Computed values

- 4H-SiC in P63mc, Fe on Si's site, on the hexagonal site of Si, net spin 4 μB at charge 0 and 5 μB at charge -1: HISS (remark: such values missed their lab check) emission bandwidth at 0 K for electron capture by a center of charge 0 0.39 eV, emission linewidth at 0 K for hole capture by the -1 charge state 0.37 eV
- low-cristobalite SiO2(101) with 4.9 single silanol groups per square nanometre, reaction O-Co(acac)2* + H2O → O-Co(OH)(acac)* + Hacac (co-reactant's ligand exchange; following O-H* + Co(acac)3 → O-Co(acac)2* + Hacac; the grafted Co is bonded to one O and one OH of the surface), 1.63 nm² surface cell: RPBE//r2SCAN+rVV10 (remark: not checked against measurements; a structure isn't fully relaxed; its electronic state is in doubt) reaction energy from separated reactants to separated products 0.93 eV, desorption energy of the gas-phase product 0.32 eV